| Compound | Symmetry | System | Method | Longest Mo bond length in the first coordination shell [Å] | ε$_{⊥}$ (normal to the (001) plane) [%] |
|---|---|---|---|---|---|
| NbMoGe$_{2}$Si$_{2}$ | Pm | ε$_{biax}$ = -0.75% in the (001) plane | DFT-r2SCAN | 2.773 | 0.337 |
| ordered MoSe$_{1.25}$Te$_{0.75}$ | Pm | ε$_{biax}$ = -1.5% in the (001) plane | PBE+D3(BJ) | 2.703 | 0.724 |